DFT results

* Ba5CaTe6 [C2/m]: r2SCAN+rVV10 conduction-band density-of-states effective mass 0.97 m_0, effective density of states in the conduction band at room temperature 2.4e+19 cm⁻³, CB1–CB2 separation 0.36 eV, hole effective mass 0.67 m_0, density of states effective mass of holes 1.4 m_0, effective density of states in the valence band at room temperature 4e+19 cm⁻³
* silver magnesium fluoride (Ag3Mg2F7) [I4/mmm, No. 139]: r2SCAN Bader volume averaged over Ag sites 18.6 Å^3, Bader volume averaged over Mg sites 4.2 Å^3, Bader volume averaged over F sites 12.5 Å^3
* Ti2Ni2Zn intermetallic [P4/mbm, No. 127]: r2SCAN cell volume per atom 14 Å³ per atom
* MgZr4C2Bi [P-6m2, No. 187]: r2SCAN Bader volume averaged over Mg sites 15.4 Å^3, Bader volume averaged over Zr sites 17.0 Å^3, Bader volume averaged over C sites 15.3 Å^3, Bader volume averaged over Bi sites 30.0 Å^3